Simulation summary

Crystal & Space group & Method & r²SCAN adsorption energy E$_{ads}$ of molecularly adsorbed CH$_{4}$ [eV] \\
\hline
La$_{3}$Ir$_{2}$Cu(001) slab & Pnma & DFT (r2SCAN) & -0.15 \\